DFT results

PBEsol ΔSCF on r²SCAN+rVV10 geometries run on (101) face of alpha-cristobalite SiO2 carrying 4.9 hydroxyls per square nanometre as single silanols, C atom (in C6H14NSi; bonded to 2 H and 2 C; one of 2 alike) of the adsorbed product of the step O-H* + SiMe3(NC4H8) → O-SiMe2(NC4H8)* + CH4, coverage 0.61 per nm² (remark: its lab check passed, but had no case like this; the product may have lower forms) finished: core-level C 1s binding energy (from the vacuum level of the adsorbate-free surface, calibrated to one measured line) = 290.45 eV
r²SCAN ΔSCF on r²SCAN+rVV10 geometries run on hydroxylated m-HfO2(-111) with terminal and bridging OH coverages of 2.3 and 2.3 nm⁻², C atom (bonded to 3 H and C) of intact adsorbed Si(nPr)(OMe)3, coverage 0.76 per nm² (remark: its lab check passed, but had no case like this) finished: core-level C 1s binding energy (from the vacuum level of the adsorbate-free surface, calibrated to one measured line) = 289.80 eV